Within r²SCAN, YHf3Ru4 (space group R-3m) (remark: metallic, and in good metals electrons carry most of the heat) is found to have a Pugh's ductility index (B/G) of 2.00, a compressional wave velocity of 4.98 km s⁻¹, a transverse sound velocity of 2.73 km s⁻¹, a mean sound velocity vm of 3.04 km s⁻¹, a characteristic Debye temperature Θ of 349 K and a minimum lattice thermal conductivity of 0.86 W/(m·K).
Within r²SCAN, orthorhombic LaC₆N₉ (space group Cmcm) is found to have a Pugh's ductility index (B/G) of 2.16, a compressional wave velocity of 4.53 km s⁻¹, a transverse sound velocity of 2.42 km s⁻¹, a mean sound velocity vm of 2.70 km s⁻¹, a characteristic Debye temperature Θ of 326 K and a minimum lattice thermal conductivity of 0.85 W/(m·K).
monoclinic PtAsP (space group P2₁/c) was studied in r²SCAN (remark: metallic, and in good metals electrons carry most of the heat), where its Pugh's ductility index (B/G) equals 1.66, its compressional wave velocity equals 5.53 km s⁻¹, its transverse sound velocity equals 3.20 km s⁻¹, its mean sound velocity vm equals 3.55 km s⁻¹, its characteristic Debye temperature Θ equals 408 K and its minimum lattice thermal conductivity equals 0.99 W/(m·K).
Within r²SCAN+rVV10, hexagonal Ba-Pt-Bi compound BaPtBi (space group P-6m2) (remark: metallic, and in good metals electrons carry most of the heat) is found to have a Pugh's ductility index (B/G) of 2.88, a compressional wave velocity of 2.94 km s⁻¹, a transverse sound velocity of 1.43 km s⁻¹, a mean sound velocity vm of 1.61 km s⁻¹, a characteristic Debye temperature Θ of 153 K and a minimum lattice thermal conductivity of 0.33 W/(m·K).
Within r²SCAN, YZrCu4 (space group P4/mmm) (remark: metallic, and in good metals electrons carry most of the heat) is found to have a Pugh's ductility index (B/G) of 2.74, a compressional wave velocity of 4.71 km s⁻¹, a transverse sound velocity of 2.33 km s⁻¹, a mean sound velocity vm of 2.62 km s⁻¹, a characteristic Debye temperature Θ of 308 K and a minimum lattice thermal conductivity of 0.81 W/(m·K).
triclinic Ti-Ni-Ga compound Ti₆Ni₅Ga (space group P-1) was studied in r²SCAN (remark: metallic, and in good metals electrons carry most of the heat), where its Pugh's ductility index (B/G) equals 3.24, its compressional wave velocity equals 5.80 km s⁻¹, its transverse sound velocity equals 2.71 km s⁻¹, its mean sound velocity vm equals 3.05 km s⁻¹, its characteristic Debye temperature Θ equals 379 K and its minimum lattice thermal conductivity equals 1.1 W/(m·K).
Within r²SCAN, trigonal lanthanum zinc aluminum germanide LaZnAlGe₂ (space group P3m1) (remark: metallic, and in good metals electrons carry most of the heat) is found to have a Pugh's ductility index (B/G) of 2.04, a compressional wave velocity of 4.65 km s⁻¹, a transverse sound velocity of 2.53 km s⁻¹, a mean sound velocity vm of 2.83 km s⁻¹, a characteristic Debye temperature Θ of 299 K and a minimum lattice thermal conductivity of 0.68 W/(m·K).
tetragonal manganese nickel germanide Mn₂Ni₉Ge (space group P4/mmm) was studied in r²SCAN (remark: metallic, and in good metals electrons carry most of the heat), where its Pugh's ductility index (B/G) equals 2.02, its compressional wave velocity equals 6.02 km s⁻¹, its transverse sound velocity equals 3.29 km s⁻¹, its mean sound velocity vm equals 3.67 km s⁻¹, its characteristic Debye temperature Θ equals 489 K and its minimum lattice thermal conductivity equals 1.4 W/(m·K).